DFT results

- Ga10NiCe2 (I4/mmm, no. 139): r2SCAN meta-GGA minimum Ga–Ga interatomic distance 2.41 angstrom, nearest-neighbour bond length d(Ni–Ga) 2.50 angstrom, nearest-neighbour bond length d(Ce–Ga) 3.21 angstrom
- InSe2O5F (C2221, no. 20): r2SCAN meta-GGA hole effective mass along the a axis 1.9 m_0, c-axis hole effective mass 4.2 m_0, effective mass of holes in the b direction 26 m_0
- Mg6Ba4F19 (I23, no. 197): r2SCAN meta-GGA imaginary part of the dielectric constant due to interband transitions at 0.5 eV 3.1, imaginary part of the dielectric constant due to interband transitions at 0.75 eV 3.4, imaginary part of the dielectric constant due to interband transitions at 1 eV 0.71, imaginary part of the dielectric constant due to interband transitions at 1.25 eV 0.16, imaginary part of the dielectric constant due to interband transitions at 1.5 eV 0.79, imaginary part of the dielectric constant due to interband transitions at 2 eV 0.72
- BiSb3 (Pmm2): r2SCAN+rVV10 minimum Sb–Sb interatomic distance 2.89 angstrom, nearest-neighbour bond length d(Bi–Sb) 2.96 angstrom
- Ga10PtLa3 (Pmmm, no. 47): r2SCAN meta-GGA unscreened Drude plasma frequency ħω_p 3.18 eV, lowest bare plasma energy over all polarisations 1.98 eV, energy of the lowest plasmon mode 13.64 eV, solar absorptance at zero transmittance 44 %, T_lum (film thickness 10 nm) 21 %, hyperbolic bandwidth 0.00 eV
- ZnFe6V5 (Immm, no. 71): r2SCAN meta-GGA shear modulus 80.9 GPa, Young's modulus E 200 GPa, Poisson's ratio ν 0.24, calculated density 7.15 g/cm³, inverse volume compressibility 127 GPa, A_U 0.23
- C4H18N2O9P2 (P-1): r2SCAN+rVV10 VB1–VB2 splitting 0.01 eV
- ZnFeMn (I4mm, no. 107): r2SCAN meta-GGA DOS(E_F) 0.42 per eV per atom